Computed values

Se_S× (site 3 of 5) in Pb₇S₅SeTe (Cm) (42-atom supercell) was studied in HSE06 hybrid DFT, where its average outward relaxation of the first-neighbor shell around the defect equals 0.058 Å and its displacement d_max of the most displaced host atom equals 0.059 Å.

Within r2SCAN meta-GGA, V_Ba× in BaBi₂Zn₂ (I4/mmm) (25-atom supercell) is found to have an average outward relaxation of the first-neighbor shell around the defect of -0.019 Å and a displacement d_max of the most displaced host atom of 0.098 Å.

Within r2SCAN meta-GGA, Cu_Si× (site 1 of 2) in CuGaO₆Si₂ (R3) (40-atom supercell) is found to have an average outward relaxation of the first-neighbor shell around the defect of 0.218 Å and a displacement d_max of the most displaced host atom of 0.385 Å.

Within r2SCAN meta-GGA, V_In× in Cu₃In₂ (P3̄m1) (45-atom supercell) is found to have an average outward relaxation of the first-neighbor shell around the defect of -0.124 Å and a displacement d_max of the most displaced host atom of 0.365 Å.

Within r2SCAN+rVV10, v_Te× (site 2 of 4) in Mo₂ReTe₈V (Imm2) (24-atom supercell) (remark: doubtful: the cell, or its vacuum, may be too small for this result) is found to have an average outward relaxation of the first-neighbor shell around the defect of 0.483 Å and a displacement d_max of the most displaced host atom of 1.682 Å.

V_Ti× in GeNTi₂ (R3̄m) (28-atom supercell) was studied in r2SCAN meta-GGA, where its average outward relaxation of the first-neighbor shell around the defect equals 0.081 Å and its displacement d_max of the most displaced host atom equals 0.144 Å.

A neutral Sb vacancy (next to 3 S and 3 Se) in Sb4S3Se3 (P21/m) (40-atom cell) was studied in r2SCAN+D3(BJ), where its average outward relaxation of the first-neighbor shell around the defect equals 0.059 Å and its displacement d_max of the most displaced host atom equals 0.563 Å.

Within r2SCAN meta-GGA, a neutral C vacancy (next to 1 Mo and 3 Si) in W2MoSiC4 (P3m1) (32-atom cell) is found to have an average outward relaxation of the first-neighbor shell around the defect of -0.129 Å and a displacement d_max of the most displaced host atom of 0.329 Å.

Pt_Al× in Al₃PtTa₂ (R3̄m) (24-atom supercell) was studied in r2SCAN meta-GGA, where its average outward relaxation of the first-neighbor shell around the defect equals 0.007 Å and its displacement d_max of the most displaced host atom equals 0.104 Å.

V_Ti× (site 2 of 2) in O₆PbSrTi₂ (C2/m) (40-atom supercell) was studied in r2SCAN meta-GGA, where its average outward relaxation of the first-neighbor shell around the defect equals 0.419 Å and its displacement d_max of the most displaced host atom equals 3.110 Å.

Within r2SCAN meta-GGA, Zn_Te× (site 3 of 3) in ordered ZnS₀.₂₅Te₀.₇₅ (R3m) (32-atom supercell) is found to have an average outward relaxation of the first-neighbor shell around the defect of -0.060 Å and a displacement d_max of the most displaced host atom of 0.082 Å.

Within r2SCAN+D3(BJ), Hf_Sn× (site 1 of 3) in HfS₄Se₄Sn₃ (P3m1) (36-atom supercell) is found to have an average outward relaxation of the first-neighbor shell around the defect of -0.026 Å and a displacement d_max of the most displaced host atom of 0.110 Å.

V_Ge× in AgAsGeO₅ (C2/c) (32-atom supercell) was studied in r2SCAN meta-GGA, where its average outward relaxation of the first-neighbor shell around the defect equals 0.160 Å and its displacement d_max of the most displaced host atom equals 0.661 Å.

A neutral N-on-Zn antisite (4-fold site) in Zn2GeSiN4 (Pm) (32-atom cell) was studied in HSE06 hybrid DFT, where its average outward relaxation of the first-neighbor shell around the defect equals -0.064 Å and its displacement d_max of the most displaced host atom equals 0.333 Å.

B_Ni× (12-fold site) in BNi₆Si₂ (P31m) (27-atom supercell) was studied in r2SCAN meta-GGA (remark: doubtful: the result may have an error that comes from the set-up or the analysis), where its average outward relaxation of the first-neighbor shell around the defect equals 0.105 Å.

Within r2SCAN meta-GGA, V_Mg× (next to 4 Te) in Mg₂STe₃Zn₂ (Pm) (32-atom supercell) is found to have an average outward relaxation of the first-neighbor shell around the defect of -0.240 Å and a displacement d_max of the most displaced host atom of 0.348 Å.